First-principles data

Formula & Symmetry & Case & Functional & Remark & Result \\
\hline
BaCaLa & P4/nmm & (100) surface, 3.9 Å film & r2SCAN meta-GGA & doubtful: a label or description may not fit the structure that was computed & slab thickness d between the centres of the outermost atoms 4.925 Å \\
GdP$_{5}$ & #11 & (001) surface plane, film thickness 10.4 Å & GGA-PBEsol & doubtful: the cell's symmetry or starting geometry may have kept it from a lower structure & slab thickness d between the centres of the outermost atoms 8.443 Å; smallest interatomic separation 2.140 Å \\
In$_{8}$Sn$_{3}$ & #12 & (100) surface plane, film thickness 15.3 Å & r2SCAN meta-GGA & doubtful: the cells may differ in a second way, such as a distortion that only some of them made, so their differences needn't come from the stated change & slab thickness d between the centres of the outermost atoms 14.16 Å \\
InHBr & C2/m & (010) surface, 13.1 Å film & GGA-PBEsol & - & slab thickness d between the centres of the outermost atoms 10.73 Å; smallest interatomic separation 0.762 Å \\